When RbCeF5 in C2/c is calculated with r2SCAN, the electron effective mass me* at 4° from c is 19 m_0.
When C2H7GdO8S in P-1 is calculated with r2SCAN+rVV10, the effective mass of electrons at an angle of 8° to the crystallographic b axis is 27 m_0.
When trigonal Cd2TeSe in P3m1 is calculated with r2SCAN+rVV10, the electron effective mass in the ab plane is 0.11 m_0 and the conduction-band effective mass along c is 0.10 m_0.
When monoclinic C2H4N8O2Rb2 in P21/c is calculated with r2SCAN+rVV10, the electron effective mass along the a axis is 2.7 m_0, the effective electron mass in the b direction is 14 m_0 and the out-of-plane (⊥ ab) electron effective mass m* is 26 m_0.
When monoclinic rubidium indium neptunium sulfide Rb3InNp2S6 in C2/m is calculated with r2SCAN+rVV10, the effective electron mass in the b direction is 0.23 m_0 and the electron effective mass along the a axis is 0.23 m_0.
When MgZrWO6 in P42nm is calculated with r2SCAN, the electron effective mass in the ab plane is 4.2 m_0 and the conduction-band effective mass along c is 1.1 m_0.
When monoclinic C4H16Cl4CuN6 in C2/c is calculated with r2SCAN+rVV10, the electron effective mass along the a axis is 38 m_0.
When Cs2HoLuS4 in P-3m1 is calculated with r2SCAN+rVV10, the electron effective mass in the ab plane is 0.45 m_0 and the conduction-band effective mass along c is 0.55 m_0.
We ran r2SCAN on beta-potassium silanide in Pnma and found that its effective electron mass in the b direction is 0.56 m_0, its conduction-band effective mass along c is 0.74 m_0 and its electron effective mass along the a axis is 1.2 m_0.
We ran r2SCAN+rVV10 on rhombohedral europium tin iodide EuSn2I6 in R-3m and found that its electron effective mass in the ab plane is 0.28 m_0 and its conduction-band effective mass along c is 8.2 m_0.
When clinopyroxene CaFeGe2O6 is calculated with r2SCAN+U, the electron effective mass me* at 7° from c is 0.38 m_0, the electron effective mass m* along a direction tilted 7° from the reciprocal axis a* is 0.42 m_0 and the effective electron mass in the b direction is 0.44 m_0.
We ran r2SCAN on Na2Rh2GeO6 in C2/m and found that its electron effective mass along a direction 18° from [100] is 1.6 m_0, its effective electron mass in the b direction is 3.4 m_0 and its electron effective mass me* at 18° from the (001) normal is 3.8 m_0.
When monoclinic NH4CaBr3 in P21 is calculated with r2SCAN+rVV10, the electron effective mass along a direction 8° from [100] is 0.34 m_0, the effective electron mass in the b direction is 0.43 m_0 and the electron effective mass me* at 8° from the (001) normal is 0.44 m_0.
When Ag5VS4F2 in Amm2 is calculated with r2SCAN, the conduction-band effective mass along c is 0.75 m_0, the effective electron mass in the b direction is 1.1 m_0 and the electron effective mass along the a axis is 1.1 m_0.
We ran r2SCAN+rVV10 on trigonal cesium potassium gold sulfide Cs3KAu6S5 in P31m and found that its electron effective mass in the ab plane is 0.82 m_0 and its conduction-band effective mass along c is 0.78 m_0.
When calcium carbonate-IIIb in P-1 is calculated with r2SCAN, the electron effective mass along a direction 17° from [100] is 2.3 m_0, the effective mass of electrons at an angle of 15° to the crystallographic b axis is 2.7 m_0 and the electron effective mass me* at 22° from the (001) normal is 4.0 m_0.